Simulation summary

With scalar-relativistic ωB97M-V, we obtain for an isolated system of one neutral niobium atom and one neutral barium atom (lowest state found, impact parameter b = 0, vs. Ecm) (remark: not checked against measurements) a distance of closest approach at 1 eV of 2.135 angstrom, a distance of closest approach at 3 eV of 1.990 angstrom, a distance of closest approach at 10 eV of 1.780 angstrom, a distance of closest approach at 30 eV of 1.540 angstrom, a distance of closest approach at 100 eV of 1.250 angstrom and a distance of closest approach at 300 eV of 0.976 angstrom.
Calculations on the reaction CNH2* → NH2* + C* on hexagonal MoSi2(10-11) with non-spin-polarized r2SCAN+rVV10//rev-vdW-DF2 (remark: the same calculation in rev-vdW-DF2 missed its lab check; these minima needn't be the lowest) yield an Ea,fwd (from the adjacent pre-TS minimum) of 1.326 eV and a reverse barrier height measured from the first local minimum past the saddle point of 1.199 eV.